## bare GaN(10-10), surface Ga atom (bonded to 3 N, and to C of the adsorbate; 0.1 Å above the adsorbate-free surface's top heavy atom; one of 2 alike) beside intact adsorbed hexafluorobutadiene, coverage 1.01 per nm²
r2SCAN on r2SCAN+rVV10 geometries results
Bader charge of Ga (ground state): 1.46 e
Bader charge of Ga (with the core hole, counting its charge): 1.70 e

## bare Al(111) slab, C atom (bonded to H and 2 O, and to Al of the surface) of intact adsorbed HCOOH, 0.91 nm⁻² coverage
r2SCAN ΔSCF on r2SCAN+rVV10 geometries results
remark: not checked against measurements
core-level C 1s binding-energy shift (relative to C bonded to H and 2 O in gaseous HCOOH, after adding the adsorbate-free surface's work function): -5.22 eV
initial-state part of the C 1s shift (relative to C bonded to H and 2 O in gaseous HCOOH, after adding the adsorbate-free surface's work function): -1.10 eV
final-state (screening) part of the C 1s shift (relative to C bonded to H and 2 O in gaseous HCOOH, after adding the adsorbate-free surface's work function): -4.12 eV